Calculated properties

Within PET-OMat-S (machine-learned potential), an atomically thin sheet of SbTe2 (at the lattice parameters of CoTe2) is found to have a lowest q = 0 optical phonon frequency ν_opt (minus sign if imaginary) of 82.84 cm⁻¹.

Within PET-OMat-S (machine-learned potential), WAlN2 [Pmm2] is found to have a lowest q = 0 optical phonon frequency ν_opt (minus sign if imaginary) of 137.5 cm⁻¹.

GaBAsP [R3m] (uniaxial [1-100] strain of +1.5%, laterally clamped) was studied in rev-vdW-DF2, where its lowest q = 0 optical phonon frequency ν_opt (minus sign if imaginary) equals 96.85 cm⁻¹.

MgCdSSe [P3m1] (ε_biax = -2.4% in the (10-10) plane, all other strains zero) was studied in r2SCAN meta-GGA, where its lowest q = 0 optical phonon frequency ν_opt (minus sign if imaginary) equals 51.50 cm⁻¹, its average electronic part of the relative permittivity equals 4.901 and its orientationally averaged refractive index in the long-wavelength limit equals 2.214.

Within PET-OMat-S (machine-learned potential), NaPdSi2 [Cmcm] is found to have a lowest q = 0 optical phonon frequency ν_opt (minus sign if imaginary) of 58.05 cm⁻¹.

Within PET-MAD-S 1.6 (machine-learned potential), La2Ag4AlGa [R-3m] is found to have a lowest q = 0 optical phonon frequency ν_opt (minus sign if imaginary) of 31.34 cm⁻¹.

An atomically thin sheet of Mg2H2O3 was studied in DFT-LDA (remark: doubtful), where its lowest q = 0 optical phonon frequency ν_opt (minus sign if imaginary) equals 151.4 cm⁻¹.

Within rigid-ion Morse (force field), SnGe2SiO8 [Cmmm] is found to have a lowest q = 0 optical phonon frequency ν_opt (minus sign if imaginary) of 120.0 cm⁻¹.

In3Ga5N8 [Pm] was studied in GFN1-xTB (tight binding), where its lowest q = 0 optical phonon frequency ν_opt (minus sign if imaginary) equals 71.72 cm⁻¹.

InAlP2 [P-4m2] was studied in DFT (PBE), where its lowest q = 0 optical phonon frequency ν_opt (minus sign if imaginary) equals 99.67 cm⁻¹.

Within r2SCAN meta-GGA, TiTaRu2 [P4/mmm] (at 2 GPa) is found to have a lowest q = 0 optical phonon frequency ν_opt (minus sign if imaginary) of 134.2 cm⁻¹.

Zr2S3Se [P3m1] was studied in MACE-MPA-0+D3(BJ) (machine-learned potential), where its lowest q = 0 optical phonon frequency ν_opt (minus sign if imaginary) equals 20.37 cm⁻¹.

Within DFT (PBE), AlBN2 [Cm] ((001) biaxial strain, ε = +1%) is found to have a lowest q = 0 optical phonon frequency ν_opt (minus sign if imaginary) of 111.9 cm⁻¹, an average electronic part of the relative permittivity of 5.130 and an orientationally averaged refractive index in the long-wavelength limit of 2.265.

Within PET-OMat-S (machine-learned potential), hexagonal rhenium diboride (-2% [1-100] uniaxial strain) is found to have a lowest q = 0 optical phonon frequency ν_opt (minus sign if imaginary) of 150.3 cm⁻¹.

Within rigid-ion Morse (force field), alpha-lithium metaaluminate [R-3m] ((0001) biaxial strain, ε = -1%) is found to have a lowest q = 0 optical phonon frequency ν_opt (minus sign if imaginary) of 306.8 cm⁻¹.

Within DFT (PBEsol), caesium hexafluorosilicate [Fm-3m] (P = 10 GPa) is found to have a lowest q = 0 optical phonon frequency ν_opt (minus sign if imaginary) of 103.0 cm⁻¹.

Within PET-OMat-S (machine-learned potential), TaNbBi2 [Imm2] is found to have a lowest q = 0 optical phonon frequency ν_opt (minus sign if imaginary) of 73.91 cm⁻¹.

Sr2Zr2SSe5 [Amm2] was studied in SevenNet-l3i5 (machine-learned potential), where its lowest q = 0 optical phonon frequency ν_opt (minus sign if imaginary) equals -74.00 cm⁻¹.

ZrHf3Si8 [C222] was studied in SevenNet-l3i5 (machine-learned potential), where its lowest q = 0 optical phonon frequency ν_opt (minus sign if imaginary) equals 78.61 cm⁻¹.

Within DFT (PBE), strontium nitride chloride [R-3m] is found to have a lowest q = 0 optical phonon frequency ν_opt (minus sign if imaginary) of 102.0 cm⁻¹, an average electronic part of the relative permittivity of 4.676 and an orientationally averaged refractive index in the long-wavelength limit of 2.163.

BaSnO2 [P4mm] (at the lattice parameters of PbSnO2) was studied in r2SCAN+rVV10, where its lowest q = 0 optical phonon frequency ν_opt (minus sign if imaginary) equals 131.8 cm⁻¹.

Within PET-OMat-S (machine-learned potential), SnWO5 [Pmn2_1] (remark: doubtful) is found to have a lowest q = 0 optical phonon frequency ν_opt (minus sign if imaginary) of -29.69 cm⁻¹.

Within PET-MAD-S 1.6+D3(BJ) (machine-learned potential), LiAgH2 [Pmn2_1] is found to have a lowest q = 0 optical phonon frequency ν_opt (minus sign if imaginary) of 31.30 cm⁻¹.

Co4Ag [C2] was studied in PET-OMat-S (machine-learned potential), where its lowest q = 0 optical phonon frequency ν_opt (minus sign if imaginary) equals 63.07 cm⁻¹.